{"compound": "cubic metallic rhodium", "space_group": "#225", "system": "Ru solute atom at the (111) surface, unreconstructed, with the B step (close-packed, with a triangular microfacet), on the vicinal (332) surface with terraces 12.3 Å wide, one Ru per 8.0 Å of step, with Ru attached to the step as an adatom", "method": "PBEsol", "Ru magnetic moment [μB]": 0.7}